DFT results

Task: estimate the DFT (r2SCAN) result for CoSi2 (Fm-3m) (fluorite-type structure, in shear on (001) along [110], other stresses relaxed) (remark: past the first instability in r2SCAN).
Answer: volumetric strain at a shear strain of 14% 0.6 %

Task: estimate the ωB97M-V//r2SCAN+rVV10 result for the reaction O-H* + BuCN → O-(BuCN·H)* (BuCN = pentanenitrile) on amorphous SiO2 with 4.1 OH per nm² (1.45 nm² cell) (remark: r2SCAN+rVV10 missed its lab check on barriers; a lower path may exist; one patch of a glass that a learned potential made; the slab has a lower form).
Answer: ΔE‡ (from the adsorbed state) 2.20 eV and energy of the transition state with respect to the separated reactants 0.95 eV